Calculated properties

r²SCAN+rVV10 gives Hf₀.₅Zr₀.₅O₂, polar orthorhombic phase (Pca21) (ε = +2% (biaxial), (101) film, Hf₁₆Zr₁₆O₆₄ SQS supercell, uniform P reversal, spacer and polar layers trading places) (remark: not checked against measurements) a P_s along c (ΔP/2) of 48.1 μC/cm² and a spontaneous polarization P_s perpendicular to the film plane of 34.0 μC/cm².
LDA predicts that wz-Zn₀.₆₇Mg₀.₃₃O with Sc and compensating vacancies on 4.17% and 2.08% of the cation lattice sites, respectively (σ = 0, Zn₂₉Mg₁₆Sc₂O₄₈ SQS (one configuration), homogeneous P reversal, wurtzite → h-BN-like → inverted wurtzite) has a P_s along c (ΔP/2) of 76.8 μC/cm².